## a free-standing (101) film of 5 cation layers cut from tetragonal (P42/nmc) HfO2, indexed on a 3.6 × 3.6 × 5.2 Å cell, at -3% biaxial strain, bare
r2SCAN+rVV10 results
remark: not checked against measurements; the k-mesh can miss a band edge
depth of the bulk conduction band minimum below the mean vacuum level of the two faces: 2.51 eV

## unsupported 8-cation-layer (011) slab cleaved from ferroelectric o-ZrO2 (Pca21), polar axis c, with 1 × (O²⁻ added on the positive face and O²⁻ taken off on the negative face) per 38 Å² cell
HSE06 on r2SCAN+rVV10 geometries results
remark: not checked against measurements; it may have no barrier to the lower form; only metastable; the k-mesh can miss a band edge
electron affinity (EA) based on the bulk conduction band edge, on the face with positive polarisation charge: 2.44 eV
E_vac − E_CBM(bulk) at the negative polar face: 0.85 eV